Calculated properties

C₁₆H₂₈Cl₂Pt (P-1, #2) by r2SCAN+rVV10 shifted to the HSE06 gap → refractive index n (λ → ∞) 1.77, high-frequency dielectric constant 3.15, 589 nm refractive index 1.81, birefringence in the long-wavelength limit 0.110, optical birefringence at 589 nm 0.129, Abbe number Vd 30
Ca2Ag3Al5 (Ibam) by r2SCAN → interband ε2 at 3 eV 13, interband ε2 at 5 eV 4.1
CsNaHgS2 (Cmme) by r2SCAN+rVV10 → C11 31.8 GPa, C12 8.4 GPa, C13 14.0 GPa, C22 37.6 GPa, C23 15.8 GPa, C33 34.2 GPa
Ni2PtAl (I-4m2) by r2SCAN → net magnetization 0.23 T, spin polarization at EF -76 %
La₅Sc₄Ag₄ (I4/m, #87) by r2SCAN → volume scaling exponent of the magnetic moment 2.08, B 48.8 GPa
CsPrCr2O8 (P-3m1) by r2SCAN → effective mass of holes in the a–b plane 3.7 m_0, mh* (∥ c) 24 m_0
Fe₂Pt₈Ag (C2/m, #12) by r2SCAN+SOC → magnetic anisotropy constant K 1.66 MJ/m³, magnetic anisotropy ΔE 0.86 meV per magnetic atom, anisotropy field Ba 6.4 T, κ (magnetic hardness) 2.22, theoretical maximum energy product 84 kJ/m³, μ₀M_spin 0.65 T
Co₃Pt₄Cu (P4/mmm, #123) by r2SCAN → net spin moment 0.95 μB per atom
BaBe2H6 (C2/c) by r2SCAN shifted to the HSE06 gap → n(589 nm) at 32° from the a axis 1.90, refractive index n along [010] at λ = 589 nm 1.94, principal index of refraction at λ = 589 nm with vibration direction 15° from c 1.97
YSc₃Cu₄ (P4/mmm, #123) by r2SCAN → unscreened intraband plasma energy 4.88 eV, lowest unscreened intraband plasma energy over electric-field directions 4.61 eV, lowest plasmon energy 12.72 eV, quasi-static Q_LSPR (−ε1/ε2) at 633 nm 0.29, total solar absorptance of an opaque surface 40 %, fraction of daylight transmitted by a 10-nm-thick film 48 %
PdCuSb₄ (P2₁/c, #14) by r2SCAN → maximum ρλ over the transport axes 17.4 ×10⁻¹⁶ Ω m²
IrCu₄Zn₅ (P4/mmm, #123) by r2SCAN → ΔHf -0.14 eV/atom
Ca₄PdAg (P4/mcc, #124) by r2SCAN → L* value 87, CIE 1976 a* coordinate -1, b* value 14, CIELAB chroma C* 14
NaCa₂RhO₄ (Cmmm, #65) by r2SCAN → energy separation between the two highest valence bands 0.58 eV
Na₂YbWO₄(PO₄) (Ibca, #73) by HSE06 → computed bandgap 5.00 eV
Nd₄B₄O₁₁F₂ (C2/c, #15) by r2SCAN → ΔHf -3.39 eV/atom